We ran r2SCAN meta-GGA on one added water molecule (whole or as two hydroxyls) in amorphous In-Ga oxide (In:Ga = 1:5) (remark: a learned potential made the glass; not checked against measurements, and a related check on crystals missed) and found that its site-to-site standard deviation beside voids of the dissociated-minus-intact energy (two hydroxyls minus whole molecule) is 0.26 eV.